monoclinic SrAg$_3$Ga$_9$ (space group C2/m) by r2SCAN meta-GGA => real part of the relative permittivity at 633 nm -25, imaginary part of the dielectric constant at a wavelength of 633 nm 27
orthorhombic NiSO$_4$ (nickel sulfate) (space group Pnma) by r²SCAN+U => effective hole mass parallel to a 2.3 m_e, hole effective mass along the b axis 3.0 m_e, hole effective mass along [001] 9.9 m_e
hexagonal Y$_3$NiIn$_5$ (space group P$\bar{6}$2m) by r2SCAN meta-GGA => absorptive part of the interband relative permittivity at 3 eV 20, absorptive part of the interband relative permittivity at 5 eV 7.6
Na3Th(PO4)(P2O7) (space group P-1) by r2SCAN meta-GGA => shear modulus μ 26.7 GPa, Young's modulus E 71.0 GPa, Poisson ratio 0.33, density ρ 4.17 g/cm^3, K 66.7 GPa, universal anisotropy index A^U 0.74
trigonal Sc$_2$Ir$_3$Ga (space group P$\bar{3}$m1) by r2SCAN meta-GGA => position of the reflectivity dip 410 nm, reflectance at the dip 36 %
Ca2AuZn7 (space group P-4m2) by r2SCAN meta-GGA => density of states at the Fermi energy 0.45 per eV per atom
monoclinic BaAgTaS$_4$ (space group P2$_1$/m) by r²SCAN+rVV10 => effective electron mass in the b direction 1.7 m_e, effective mass m$_n$* for electrons 3° away from [101] 2.1 m_e, electron mass 22° off the a-axis 4.0 m_e
tetragonal BaMg$_2$RuGa (space group P4/mmm) by r2SCAN meta-GGA => free-carrier plasma frequency 3.65 eV, root mean square (RMS) electron velocity on the Fermi surface 5.58 ×10⁵ m/s, figure of merit ρ$_{0λ}$ 22.5 ×10⁻¹⁶ Ω m², minimum plasma frequency 3.28 eV, maximum plasma frequency 4.30 eV, resistivity × MFP along the best axis 16.5 ×10⁻¹⁶ Ω m²
hexagonal TaNiZn (space group P$\bar{6}$2m) by r2SCAN meta-GGA => real part of the relative permittivity at 633 nm 7.7, imaginary part of the dielectric constant at a wavelength of 633 nm 26
orthorhombic ScW$_5$Mo$_6$ (space group Immm) by r2SCAN meta-GGA => bandwidth of hyperbolic dispersion 0.00 eV, ⟨ε$_2$^inter⟩ (800–2500 nm) 40
monoclinic Na$_6$Sn$_2$Se$_7$ (space group C2/c) by r²SCAN+rVV10 => energy separation between the two highest valence bands 0.00 eV
tetragonal W$_2$Ir$_9$Pt (space group P4/mmm) by r2SCAN meta-GGA => reflectance at 450 nm 66 %, reflectance at 550 nm 69 %, reflectance at 633 nm 68 %, reflectance at 650 nm 68 %
tetragonal RhAgZn$_2$ (space group P4/mmm) by r2SCAN meta-GGA => absorptive part of the interband relative permittivity at 0.5 eV 15, absorptive part of the interband relative permittivity at 0.75 eV 12, absorptive part of the interband relative permittivity at 1 eV 13, absorptive part of the interband relative permittivity at 1.25 eV 17, absorptive part of the interband relative permittivity at 1.5 eV 17, absorptive part of the interband relative permittivity at 2 eV 17
orthorhombic Ba$_2$P$_2$O$_7$ (barium pyrophosphate) (space group Pnma) by r2SCAN meta-GGA => B/G 2.08, longitudinal speed of sound 4.85 km/s, transverse wave speed c$_T$ 2.62 km/s, average sound velocity 2.93 km/s, Debye temperature θ$_D$ 342 K, theoretical minimum κ$_L$ 0.87 W m-1 K-1
monoclinic Cu$_2$CdI$_3$Br (space group Cm) by r²SCAN + SOC => r2SCAN band gap with spin-orbit coupling 1.36 eV
WNi5Rh6 (space group C2/m) by r2SCAN meta-GGA => average Bader volume of W 12.8 Å³, average Bader volume of Ni 10.6 Å³, average Bader volume of Rh 14.6 Å³